{"formula": "LuMg2O6Sb(0001) slab", "sg": "#146", "xc": "r²SCAN", "remark": "may be polar", "surface energy γ [J/m^2]": 1.58}
{"formula": "AsS2", "sg": "#4", "xc": "evGW0", "theoretical band-gap energy [eV]": 2.51}
{"formula": "CaAl5", "sg": "P6/mmm", "xc": "r²SCAN", "compression modulus [GPa]": 67}
{"formula": "CN7Ti8(100) slab", "sg": "#225", "case": "sites: 1", "xc": "RPA, on RPBE's structures", "ΔE_H* (RPA) [eV]": 0.37, "ΔE_N* (RPA) [eV]": 0.17, "RPA adsorption energy difference ΔE_H* − ΔE_N* [eV]": 0.20}
{"formula": "Gd2O4Sr", "sg": "#62", "xc": "r²SCAN", "total magnetic moment per atom [Bohr magnetons per atom]": 0.00}
{"formula": "CuGa5Se8", "sg": "#5", "case": "neutral Ga vacancy, Ga-rich limit", "xc": "r2SCAN+rVV10", "E_f [eV]": 2.19}
{"formula": "Cu3Li4Ni3O16Te2", "sg": "#155", "case": "neutral O vacancy", "xc": "r²SCAN", "total magnetic moment change ΔM upon vacancy formation [μ_B]": -2.02}
{"formula": "C2InLiN4(001) slab", "sg": "#60", "xc": "the study of adsorption in HSE06+D4 (starting from r2SCAN's structures)", "E_ads(H) from HSE06+D4 [eV]": 0.53}